{"formula": "BaSr3Co2Pd2N2", "sg": "Fmmm, No. 69", "xc": "DFT (r2SCAN)", "remark": "doubtful: the cell and its end members may not have kept one structure", "energy of mixing from Sr2CoPdN and Ba2CoPdN in the P4/mmm structure [meV/atom]": 11.11}